PET-MAD-S 1.6 (machine-learned potential) gives ordered Mg0.5Zn0.5Se [R-3m] (remark: without LO-TO splitting) a highest phonon wavenumber at q = 0 (without LO–TO splitting) of 276 cm-1.
SevenNet-0 (machine-learned potential) gives ScB3N4 [Pmm2] (remark: doubtful: it includes the strain energy of another functional's geometry) an E_form of -0.6 eV atom⁻¹.